L12 MnPt$_{3}$ by phonons alone in PBEsol, with the spins held in order, at 300 K → phonon-limited resistivity at 300 K 7.65 μΩ cm, phonon-limited mean free path of electrons at 300 K 14.0 nm
trigonal intermetallic Li$_{2}$MgPd$_{3}$ (P$\bar{3}$m1, #164) by r²SCAN → volume 14.7 Å³/atom
cubic PdAlSi (palladium aluminum silicide) (F$\bar{4}$3m, #216) by GGA-PBEsol → formation energy -0.54 eV/atom
rhombohedral Ca$_{3}$Ni$_{7}$B$_{2}$ (calcium nickel boride) (R$\bar{3}$m, #166) by r²SCAN → width of the hyperbolic range of photon energy 0.00 eV, chroma C* 7, lightness L* 79, redness a* 0.00, yellowness b* 7, least plasma energy over polarisations 1.90 eV